At the LAK on r2SCAN geometries level, an O atom (neighbours Ga at 1.86 Å (which has 5 O), Zn at 1.94 Å (4 O), In at 2.13 Å (5 O); 2.62 Å from the defect) at an O vacancy (charge 0; the missing O was bonded to 2 Ga and 1 Zn; nearest metals Zn at 1.6 Å, Ga at 1.8 Å, Ga at 1.8 Å, Zn at 3.2 Å and In at 3.4 Å) in amorphous InGaZnO4 (cooled at 270 K/ps) (remark: such values missed their lab check; a learned potential made the glass) shows a ¹⁷O QCC (C_Q) of -3.34 MHz and an asymmetry ηQ of the quadrupole coupling tensor of 0.78.